Computed values

When LaAg2GeSi (I4mm) (+1.2% biaxial strain in the (001) plane) is calculated with r2SCAN meta-GGA, the lowest optical-branch frequency at the BZ center (negative for an imaginary mode) is 69.97 cm^-1.

When tetragonal NaK2F3 (I4/mmm) is calculated with r2SCAN meta-GGA, the lowest optical-branch frequency at the BZ center (negative for an imaginary mode) is -41.94 cm^-1, the mean electronic dielectric constant ε_∞ is 1.910, the directionally averaged long-wavelength refractive index is 1.382 and the birefringence Δn (n_e − n_o) is -0.004.

When rhombohedral Pd5Sn (R32) is calculated with MACE-MPA-0 (machine-learned potential), the lowest optical-branch frequency at the BZ center (negative for an imaginary mode) is 60.66 cm^-1.

We ran optPBE-vdW on L12 NbRh3 and found that its lowest optical-branch frequency at the BZ center (negative for an imaginary mode) is 141.0 cm^-1.

When NbRuPdCu (Pmmm) is calculated with MACE-MPA-0 (machine-learned potential), the lowest optical-branch frequency at the BZ center (negative for an imaginary mode) is 128.3 cm^-1.

We ran rVV10 on monoclinic AlBiSe (P21/m) and found that its lowest optical-branch frequency at the BZ center (negative for an imaginary mode) is 44.93 cm^-1.

We ran r2SCAN meta-GGA on CdZnGeO4 (Pmc21) and found that its lowest optical-branch frequency at the BZ center (negative for an imaginary mode) is -51.30 cm^-1.

When NbRh3Ge2 (P4/mmm) is calculated with r2SCAN meta-GGA, the lowest optical-branch frequency at the BZ center (negative for an imaginary mode) is 74.61 cm^-1.

We ran r2SCAN meta-GGA on tetragonal NaAgCaSnS4 (I-4) and found that its lowest optical-branch frequency at the BZ center (negative for an imaginary mode) is 47.79 cm^-1, its mean electronic dielectric constant ε_∞ is 4.489, its directionally averaged long-wavelength refractive index is 2.119 and its birefringence Δn (n_e − n_o) is 0.068.

When triclinic K3ZnF6 (P-1) ((001) in-plane biaxial strain of +3%, no out-of-plane cell relaxation) is calculated with PET-MAD-S 1.6 (machine-learned potential), the lowest optical-branch frequency at the BZ center (negative for an imaginary mode) is 25.44 cm^-1.

We ran HSE06 hybrid DFT on cubic NaTl2AlF6 (Fm-3m) and found that its lowest optical-branch frequency at the BZ center (negative for an imaginary mode) is 51.55 cm^-1.

We ran DFT (PBEsol) on monoclinic Cu2In2Te3S (C2) and found that its lowest optical-branch frequency at the BZ center (negative for an imaginary mode) is 52.25 cm^-1.

We ran Stillinger-Weber (force field) on trigonal CdHgZn6Te8 (P3m1) and found that its lowest optical-branch frequency at the BZ center (negative for an imaginary mode) is 18.37 cm^-1.

When orthorhombic CdSnPAs (I212121) (-1% (100) biaxial strain) is calculated with DFT (PBEsol), the lowest optical-branch frequency at the BZ center (negative for an imaginary mode) is 45.33 cm^-1.

When trigonal Co2Al2Si (P-3m1) (uniaxial strain ε = +1% along [0001]) is calculated with DFT (PBEsol), the lowest optical-branch frequency at the BZ center (negative for an imaginary mode) is 226.7 cm^-1.

When PbZn4Te2Se3 (Cm) (on the lattice of PbCd4Te2Se3) is calculated with DFT (PBEsol), the lowest optical-branch frequency at the BZ center (negative for an imaginary mode) is 35.35 cm^-1, the mean electronic dielectric constant ε_∞ is 8.934 and the directionally averaged long-wavelength refractive index is 2.989.

We ran MACE-MPA-0 (machine-learned potential) on rhombohedral MgZn4S3Te2 (R3m) and found that its lowest optical-branch frequency at the BZ center (negative for an imaginary mode) is 19.88 cm^-1.

When cubic Pd4SnBi (F-43m) is calculated with DFT (PBEsol), the lowest optical-branch frequency at the BZ center (negative for an imaginary mode) is -96.43 cm^-1.

We ran r2SCAN meta-GGA on hexagonal Rb2Ag2SeTe (P-6m2) (-3% (10-10) biaxial strain) and found that its lowest optical-branch frequency at the BZ center (negative for an imaginary mode) is 42.18 cm^-1.

When tetragonal HfZrInAl (P4mm) is calculated with DFT (PBEsol), the lowest optical-branch frequency at the BZ center (negative for an imaginary mode) is 91.19 cm^-1, the ρ_ph(300 K) in the ab plane is 16.69 μΩ-cm, the phonon-limited electrical resistivity ρ_c at 300 K is 67.47 μΩ-cm, the electron-phonon coupling parameter is 0.467 and the electron mean free path (EMFP) at 300 K is 5.636 nm.

When trigonal KNaSiF6 (P312) is calculated with r2SCAN meta-GGA, the lowest optical-branch frequency at the BZ center (negative for an imaginary mode) is 37.84 cm^-1, the mean electronic dielectric constant ε_∞ is 1.724, the directionally averaged long-wavelength refractive index is 1.313 and the birefringence Δn (n_e − n_o) is -0.006.

When tetradymite (Bi2Te2S) (uniaxial strain ε = -3% along [11-20]) is calculated with rVV10, the lowest optical-branch frequency at the BZ center (negative for an imaginary mode) is 35.06 cm^-1.

When trigonal Ba2ZnH6 (P-3m1) ((0001) in-plane biaxial strain of +2.4%, no out-of-plane cell relaxation) is calculated with r2SCAN+D4, the lowest optical-branch frequency at the BZ center (negative for an imaginary mode) is 95.73 cm^-1, the mean electronic dielectric constant ε_∞ is 5.178 and the directionally averaged long-wavelength refractive index is 2.276.

We ran DFT (PBEsol) on BaMg3O4 (Cmmm) and found that its lowest optical-branch frequency at the BZ center (negative for an imaginary mode) is -126.3 cm^-1, its mean electronic dielectric constant ε_∞ is 4.008 and its directionally averaged long-wavelength refractive index is 2.002.

We ran DFT (PBEsol) on trigonal AgNiSb2 (P-3m1) and found that its lowest optical-branch frequency at the BZ center (negative for an imaginary mode) is 93.36 cm^-1, its ρ_ph(300 K) in the ab plane is 8.747 μΩ-cm, its phonon-limited electrical resistivity ρ_c at 300 K is 17.07 μΩ-cm, its electron-phonon coupling parameter is 0.295 and its electron mean free path (EMFP) at 300 K is 13.40 nm.

When HfAuZn2 (F-43m) is calculated with r2SCAN meta-GGA, the lowest optical-branch frequency at the BZ center (negative for an imaginary mode) is 112.8 cm^-1.

We ran PET-OMat-S (machine-learned potential) on trigonal Sn6STe5 (P-3m1) (at 3 GPa) and found that its lowest optical-branch frequency at the BZ center (negative for an imaginary mode) is 32.57 cm^-1.

We ran DFT (PBEsol) on cubic ScCo4Zn (F-43m) (uniaxial strain ε = +1.5% along [111]) and found that its lowest optical-branch frequency at the BZ center (negative for an imaginary mode) is 130.1 cm^-1.

When hexagonal Zr2In (P63/mmc) is calculated with r2SCAN meta-GGA, the lowest optical-branch frequency at the BZ center (negative for an imaginary mode) is 68.32 cm^-1, the ρ_ph(300 K) in the ab plane is 95.42 μΩ-cm, the phonon-limited electrical resistivity ρ_c at 300 K is 33.59 μΩ-cm, the electron-phonon coupling parameter is 0.728 and the electron mean free path (EMFP) at 300 K is 2.350 nm.

We ran DFT (PBEsol) on cubic LiTiIrSn (F-43m) and found that its lowest optical-branch frequency at the BZ center (negative for an imaginary mode) is 171.9 cm^-1, its mean electronic dielectric constant ε_∞ is 19.61, its directionally averaged long-wavelength refractive index is 4.429 and its birefringence Δn (n_e − n_o) is 0.000.

We ran r2SCAN meta-GGA on SrRu2S4O2 (C2) (+2% biaxial strain in the (001) plane, other dimensions held) and found that its lowest optical-branch frequency at the BZ center (negative for an imaginary mode) is 51.53 cm^-1.

When HfZr3Pd2 (P4mm) (at 8 GPa) is calculated with HSE06 hybrid DFT, the lowest optical-branch frequency at the BZ center (negative for an imaginary mode) is 73.84 cm^-1.